adsorbed CO on bare Ni(111), coverage 1.20 per nm², intact by rev-vdW-DF2 => length of the shortest adsorbate-to-surface C-Ni bond 1.94 angstrom
CHNH adsorbed on Ni-terminated δ-Ni2Si(100) (axes b < a < c) by rev-vdW-DF2 => d(C_ads–Ni_surf), shortest 1.88 angstrom, d(N_ads–Ni_surf), shortest 1.92 angstrom, d(C–H) in the adsorbate 1.11 angstrom, d(C–N) in the adsorbate 1.30 angstrom, d(N–H) in the adsorbate 1.03 angstrom